Computed values

With ωB97M-V//ωB97X-D3(BJ), we obtain for gaseous Zr(NMe2)(OH) (name: (dimethylamido)(hydroxo)zirconium) (remark: not checked against measurements) a vertical detachment energy of the anion of 0.61 eV. Calculations on e + SnCl2(CO) → Cl + SnCl(CO)+ + 2e (dissociative ionization, gas phase) with r2SCAN-D4//ωB97X-D3(BJ) (remark: not checked against measurements) yield a thermodynamic energy threshold E_thr at 0 K of 10.87 eV. Calculations on the reaction GaCl3 → GaCl2* + Cl* at a full inhibitor layer of butanethiol (bound by BuSH → C4H9S* + ½ H2; 5.9 per nm²) on clean molybdenum (110) surface (1.54 nm² cell, gas at 10 Pa) with transition-state theory on optB88-vdW//r2SCAN+rVV10 (remark: not checked against measurements; from a constrained structure, not a true saddle; other bonds change too; the inhibitors move aside, over an unknown barrier; the top may be a constrained point on the way into the layer; with estimated vibrations) yield a log10 of net reaction events per site per second at 150 °C, disregarding competing reactions of -15.5, a log10 of net reaction events per site per second at 250 °C, disregarding competing reactions of -12.6 and a log10 of net reaction events per site per second at 350 °C, disregarding competing reactions of -10.6. With DD-PBE0 on r2SCAN+rVV10 geometries, we obtain for the perovskite modification of BaTiO3 ((111) film at +2% biaxial strain, space group Cm) (remark: not checked against measurements) a computed band gap of 4.2 eV. Calculations on Si-O bond breaking by HF(aq) together with H3O⁺(aq) in a cluster model of HSQ (SiH(OH)2-OSiH3) (3 further explicit waters, etchant at 1 mol/L, its parts already together, associative path) with ωB97M-V/SMD//B3LYP-D4 (remark: this method missed its lab check; the change with temperature is unreliable) yield a Gibbs free energy of activation ΔG‡ at 80 °C for the greatest climb from the reactants or any previously reached minimum of 69.5 kJ/mol and a log10 of the Eyring rate constant per bond (s⁻¹) at 80 °C and 1 M preassociated etchant of 2.6. With optB88-vdW//rev-vdW-DF2, we obtain for CH3N(CH3)CHO* + O* -> CH3N(CH3)CO* + OH* on Cu (111) (remark: not checked against measurements) a ΔE of reaction with adsorbates at infinite separation of -0.10 eV. Calculations on wurtzite GaN with Ca on 25% of the cation sites and Sn on 25% of the cation sites (stress-free, one quasi-random Ga24Ca12Sn12N48 cell) with r2SCAN+rVV10 (remark: not checked against measurements; the gap is narrow, which makes responses unsure) yield a static dielectric constant perpendicular to c at fixed strain of 11.60 and an ε_∥(0) for E ∥ c at fixed strain of 12.98. With DD-RSH-CAM, we obtain for Cd on C's site in 3C-SiC (F-43m) (remark: a lower state may be missing) an E(+3/+2) - E_VBM of 1.19 eV, an E_CBM - E(+3/+2) of 1.25 eV, an E(+2/+1) - E_VBM of 1.54 eV, an E_CBM - E(+2/+1) of 0.90 eV, an E(+1/0) - E_VBM of 2.26 eV and an E_CBM - E(+1/0) of 0.18 eV. With r2SCAN+rVV10, we obtain for Br2 adsorbed on bare NiSi(010), in the setting Pnma, whose b is the shortest axis (coverage 0.89 per nm², reacted: split into 2 × Br (on Si), 1 Br-Br bond opened) (remark: the thin slab distorts; the surface is metastable, as it has a lower form) a net atomic (Bader) charge on the original adsorbate atoms of -1.37 e and a work function shift upon adsorption of 0.27 eV. Calculations on the reaction [C6H4N3]* + MoO2Cl2 → Cl* + [C6H4N3]MoO2Cl at a full inhibitor layer of benzotriazole (bound by benzotriazole + NH2* → C6H4N3* + NH3; 3.4 per nm²) on amorphous Si3N4 with 4.3 NH2 and 4.3 NH per nm² (1.16 nm² cell) with rev-vdW-DF2//r2SCAN+rVV10 (remark: not checked against measurements; an unconfirmed saddle; its edge-sharing tetrahedra may be unusually reactive; one patch of a glass that a learned potential made; the slab has a lower form) yield an apparent activation energy relative to the separated reactants of 0.86 eV and a ΔE‡ (from the adsorbed state) of 1.44 eV. Calculations on Ca-Zr co-doped wurtzite GaN with 4.17% Ca and 4.17% Zr on the cation sites (stress-free, one quasi-random Ga44Ca2Zr2N48 cell) with DFT-r2SCAN (remark: not checked against measurements) yield a square of the thickness-mode electromechanical coupling factor k_t of 2.6 %. With optB88-vdW//rev-vdW-DF2, we obtain for the reaction MoCpN* → MoN* + (Cp)* on Mo/N-terminated β-Mo2N(001) (remark: this method puts whole depositions too far uphill) a ΔE of reaction with adsorbates at infinite separation of 0.65 eV. With harmonic transition-state theory on r2SCAN+rVV10//rev-vdW-DF2, we obtain for the reaction C2H2* → 2 CH* on Si/Ti-terminated Ti5Si3(0001) (remark: the same calculation in rev-vdW-DF2 missed its lab check on barriers; run without spin, with rev-vdW-DF2's change with spin added; the program warned about an electronic state; the saddle has no imaginary mode on a rigid slab; the barrier may be too low, as DFT didn't follow the whole path) a log10 k_f(200 °C) in s⁻¹ of -5.7, a log10 k_f(300 °C) in s⁻¹ of -2.3, a log10 k_f(400 °C) in s⁻¹ of 0.1 and a lg(k_rev/s⁻¹) at 300 °C, site-normalised, unit coverages of -0.6. Calculations on (0001)-oriented wurtzite-type Al0.67Sc0.33N between Ti-terminated TiB2(0001) electrodes at zero bias (8 cation planes thick, ordered alloy with zigzag chains of the rarer cation, AlB2-type TiB2 strained to fit the film, abrupt single-domain model) with spin-polarized r2SCAN+rVV10 on geometries relaxed without spin (remark: the same calculation in r2SCAN+rVV10 missed its lab check; the electrode is strained by up to 6.8%; sensitive to spin; includes any change in the interface's bonding) yield a ΔΦ_B for electrons (P away from electrode − P toward electrode) of -1.09 eV. With r2SCAN with HSE06 band edges, we obtain for substitutional P on the O site (P_O) in ZrO2 (P42/nmc, no. 137) (remark: the host's gap may be too narrow; this method missed its lab check) an E(+1/-1) - E_VBM of 3.65 eV and an E_CBM - E(+1/-1) of 2.06 eV. With RPBE, we obtain for regular gallium-oxygen bond near the interface of amorphous HfO2 on amorphous InGa3Zn2O8 (2.2 Å into the amorphous InGa3Zn2O8 from interface 1, total charge 0, reaction: Ga-O + NH3 → Ga-NH2 + H-O) (remark: one path at one site in one model; more than one step, with one saddle converged; no saddle lies above both ends; not checked against measurements) a transition-state energy, E_TS, with the bare neutral site and NH3 in the gas phase as the energy zero of 2.53 eV. Calculations on the reaction [Cu(H2O)6]²⁺ + C2H6O2 ⇌ [Cu(C2H6O2)(H2O)5]²⁺ + H2O in aqueous solution (ligand, in any protonation state: ethylene glycol) with ωB97M-V/SMD//B3LYP-D4 with 12 explicit outer waters (remark: this method missed its lab check; the method's mean absolute error on like measurements is 1.8 log units; a species often fell apart among outer waters) yield a binding constant expressed as log10 K at 25 °C of -0.6 and a standard free energy of reaction (ΔG°_r, 25 °C) of 3.5 kJ/mol. Calculations on rutile TiO2 with 2 Ti replaced by Al and 1 oxygen vacancy in a supercell of 8 formula units (lowest arrangement found, (101) film clamped to the lattice of IrO2, space group P1, the ideal rutile cell's axes) with DFT (LDA) (remark: the same calculation in PBEsol on the r2SCAN+rVV10 structure missed its lab check) yield an ε_∞ along a of 5.72, a high-frequency dielectric constant along b of 5.58 and a cc component of the high-frequency dielectric tensor ε_∞ of 6.56. Calculations on a C atom (in C5HF6O2; bonded to O and 2 C; one of 2 alike) of reacted hexafluoroacetylacetone (enol) (split into C5HF6O2 (on Ga) and H (on O)) on a-InGaZnO4 (6.9 OH/nm²) (coverage 0.86 per nm²) with r2SCAN ΔSCF on r2SCAN+rVV10 geometries (remark: not checked against measurements; one small patch, and a learned potential made the glass; the surface is metastable, as it has a lower form; other products may be lower; less sure, as electrons probably drifted into a level that the hole pulls down) yield a chemical shift in C 1s binding energy against C bonded to O and 2 C in gaseous 1,1,1,5,5,5-hexafluoro-2,4-pentanedione (bonds of 1.23, 1.43 and 1.54 Å to heavy atoms) of -1.87 eV and a final-state (screening) part of the C 1s shift (relative to C bonded to O and 2 C in gaseous Hhfac, 1.23, 1.43 and 1.54 Å from its heavy neighbours) of -1.53 eV. Calculations on a Ga atom (bonded to 4 O; 2.43 Å from the defect) at interstitial H (charge +1; as a hydroxyl; nearest metals Zn at 2.3 Å, Ga at 2.4 Å, Zn at 2.9 Å, Zn at 3.0 Å and In at 3.0 Å) in amorphous phase of In-Ga-Zn-O with 2:1:1 cation stoichiometry with LAK on r2SCAN geometries (remark: such values missed their lab check; a learned potential made the glass; the structure isn't a minimum in HSE06; the sign means little, as η is near 1) yield a ⁷¹Ga quadrupole coupling constant (C_Q) of -10.2 MHz. Calculations on the gas-phase dissociative electron attachment e⁻ + B(CH2SiMe3)Cl2 → B(CH2SiMe3)Cl + Cl⁻ with PBE0-D3(BJ)//ωB97X-D3(BJ) (remark: not checked against measurements) yield a thermodynamic energy threshold E_thr at 0 K of 1.63 eV. With DFT-HSE06, we obtain for free-standing 2H-WSe2 monolayer with Cl replacing one Se atom and a neighbouring Se atom missing from the same plane a stable charge state at midgap Fermi level of 0.00 e, a most positive stable charge state of 1 e and a minimum stable defect charge q_min of -1 e. Calculations on beryllium-doped ZrO2, monoclinic P21/c polymorph, 6.25% cation-site substitution, 3.12% of O sites vacant as compensation (stress-free, one quasi-random Zr30Be2O62 cell) with DFT-r2SCAN (remark: not checked against measurements) yield a short lattice constant of the pseudocubic cell of 5.166 angstrom, an intermediate axis length of the pseudocubic unit cell of 5.185 angstrom and a longest cell edge in the pseudocubic setting of 5.352 angstrom. Calculations on a free-standing (100) film of 2 cation layers cut from brookite (Pbca) TiO2 (indexed on a 9.2 × 5.4 × 5.1 Å cell, bare) with one-shot HSE06 on r2SCAN+rVV10 orbitals and geometries (remark: not checked against measurements; the film left that phase as it relaxed, and what it became depends on the search; the k-mesh can miss a band edge) yield an ionization energy averaged over both surfaces of 9.37 eV. Calculations on one He atom in amorphous sp²-bonded BN (at one cell's bottleneck, in a ring of 7 B and 7 N atoms, centred 1.7 Å from the nearest atom of the undisturbed glass, closest contact He to N 2.19 Å, at the transition state) with r2SCAN+rVV10 (remark: the glass is a bond-switching model) yield a highest harmonic frequency of the guest (host atoms fixed) of 680 cm⁻¹ and a 2nd highest harmonic normal-mode frequency of the gas species with the glass network fixed of 350 cm⁻¹. Calculations on the gas-phase dissociative ionization e⁻ + TiCl2(NMe2)2 → TiCl2(NMe2) + NMe2⁺ + 2 e⁻ with B2GP-PLYP-D3(BJ)//ωB97X-D3(BJ) (remark: not checked against measurements; a ground state's spin is unsure; the ion is taken intact, though it has a lower isomer) yield a thermodynamic energy threshold E_thr at 0 K of 12.24 eV. Calculations on a Si atom (bonded to N and 3 C) of intact adsorbed SiMe3(NMe2) on clean TiN(100) slab (coverage 0.86 per nm²) with r2SCAN ΔSCF on r2SCAN+rVV10 geometries (remark: not checked against measurements; the hole is probably overscreened in this small cell) yield a core-level Si 2p3/2 binding-energy shift (relative to Si bonded to N and 3 C in gaseous SiMe3(NMe2), after adding the adsorbate-free surface's work function) of -0.57 eV and a final-state (screening) part of the Si 2p3/2 shift (relative to Si bonded to N and 3 C in gaseous SiMe3(NMe2), after adding the adsorbate-free surface's work function) of -1.68 eV. With r2SCAN with semicore states, we obtain for a Ga atom (bonded to 5 O at 1.89 to 2.04 Å) (the lower in coupling of 2 such) in amorphous Ga2O3 (a-Ga2O3) (defect-free, quenched sample 3) (remark: such values missed their lab check; a learned potential made the glass) a ⁷¹Ga quadrupole coupling constant (C_Q) of 18.6 MHz. Calculations on a free pair of neutral boron and chlorine atoms (lowest electronic state found, classical scattering by the repulsive part of the potential, by centre-of-mass energy) with scalar-relativistic Hartree-Fock (remark: not checked against measurements) yield a σ_m at 100 eV of 2.00 Å², a σ_m at 300 eV of 0.970 Å², a σ_m at 1000 eV of 0.380 Å² and a σ_m at 3000 eV of 0.138 Å². Calculations on gaseous Bi(NH2)3 (name: triamidobismuth) with binary-encounter-Bethe (BEB) theory on Hartree-Fock orbitals with an ωB97M-V threshold (remark: not checked against measurements) yield a total electron ionization (EI) cross-section maximum of 12.2 Å² and an electron energy at the peak of the ionisation cross section of 72 eV. Calculations on the gas-phase reaction AlBr3(NCMe) → AlBr3 + MeCN (NCMe: acetonitrile) with ωB97M-V//PBE0-D3(BJ) (remark: this method missed its lab check) yield a bond strength as the dissociation enthalpy at T = 298 K of 112.0 kJ/mol, a ΔG_r at 298 K and 1 bar of 69 kJ/mol, a ΔG_r at 500 K and 1 bar of 37 kJ/mol and a ΔG_r at 700 K and 1 bar of 6 kJ/mol. Calculations on an isolated pair of neutral Cl and Sc atoms (lowest electronic state found, relative to the separate atoms) with scalar-relativistic Hartree-Fock (remark: not checked against measurements) yield a pair interaction energy at an interatomic distance of 0.15 Å of 12222.4 eV, a pair interaction energy at an interatomic distance of 0.2 Å of 7024.0 eV, a pair interaction energy at an interatomic distance of 0.25 Å of 4510.6 eV, a pair interaction energy at an interatomic distance of 0.3 Å of 3036.0 eV, a pair interaction energy at an interatomic distance of 0.35 Å of 2077.2 eV and a pair interaction energy at an interatomic distance of 0.4 Å of 1472.8 eV.